DFT results

Q: What does DFT-r2SCAN give for Ta3Ag (Cmmm)?
A: The interband ε2 (3 eV) is 12 and the interband ε2 (5 eV) is 12.

Task: estimate the DFT-r2SCAN result for V4WRh (C2/m).
Answer: interband ε2 (3 eV) 24 and interband ε2 (5 eV) 11

Task: estimate the DFT-r2SCAN result for ordered YIn0.8Al0.2 (P4/mmm).
Answer: interband ε2 (3 eV) 12 and interband ε2 (5 eV) 5.3

Q: What does DFT-r2SCAN give for La3Pt2Sn7 (Cmmm)?
A: The interband ε2 (3 eV) is 15 and the interband ε2 (5 eV) is 7.7.

Task: estimate the DFT-r2SCAN result for La2Pt5Ge (Cm).
Answer: interband ε2 (0.5 eV) 61, interband ε2 (0.75 eV) 48, interband ε2 (1 eV) 27, interband ε2 (1.25 eV) 25, interband ε2 (1.5 eV) 23 and interband ε2 (2 eV) 18

Task: estimate the DFT-r2SCAN result for SrPd2SnSi (P4/nmm).
Answer: interband ε2 (3 eV) 4.3 and interband ε2 (5 eV) 7.1

Q: What does DFT-r2SCAN give for Zn3Sn (P-1)?
A: The interband ε2 (3 eV) is 19 and the interband ε2 (5 eV) is 3.2.

Task: estimate the DFT-r2SCAN result for Ca2Pd3Bi2 (C2/m).
Answer: interband ε2 (0.5 eV) 34, interband ε2 (0.75 eV) 37, interband ε2 (1 eV) 32, interband ε2 (1.25 eV) 20, interband ε2 (1.5 eV) 15 and interband ε2 (2 eV) 13

Task: estimate the DFT-r2SCAN result for Ba2PdPt (P2_1/m).
Answer: interband ε2 (3 eV) 12 and interband ε2 (5 eV) 5.0

Task: estimate the DFT-r2SCAN result for Zr2O (P-3m1).
Answer: interband ε2 (0.5 eV) 16, interband ε2 (0.75 eV) 22, interband ε2 (1 eV) 20, interband ε2 (1.25 eV) 20, interband ε2 (1.5 eV) 22 and interband ε2 (2 eV) 18

Task: estimate the DFT-r2SCAN result for CuGaAl2 (P4/mmm).
Answer: interband ε2 (3 eV) 10 and interband ε2 (5 eV) 3.3

Task: estimate the DFT-r2SCAN result for Mg2Ga2Al (P4/mbm).
Answer: interband ε2 (0.5 eV) 45, interband ε2 (0.75 eV) 58, interband ε2 (1 eV) 30, interband ε2 (1.25 eV) 22, interband ε2 (1.5 eV) 28 and interband ε2 (2 eV) 30

Task: estimate the DFT-r2SCAN result for ordered In0.4Ga0.6 (Fdd2).
Answer: interband ε2 (0.5 eV) 258, interband ε2 (0.75 eV) 133, interband ε2 (1 eV) 102, interband ε2 (1.25 eV) 68, interband ε2 (1.5 eV) 49 and interband ε2 (2 eV) 26

Task: estimate the DFT-r2SCAN result for Ca4In2Al (R-3m).
Answer: interband ε2 (3 eV) 6.8 and interband ε2 (5 eV) 3.5

Q: What does DFT-r2SCAN give for Sc2MgRh4In (P4/mmm)?
A: The interband ε2 (3 eV) is 9.4 and the interband ε2 (5 eV) is 10.

Q: What does DFT-r2SCAN give for ZrNiAl2 (Cmcm)?
A: The interband ε2 (0.5 eV) is 27, the interband ε2 (0.75 eV) is 26, the interband ε2 (1 eV) is 29, the interband ε2 (1.25 eV) is 32, the interband ε2 (1.5 eV) is 29 and the interband ε2 (2 eV) is 21.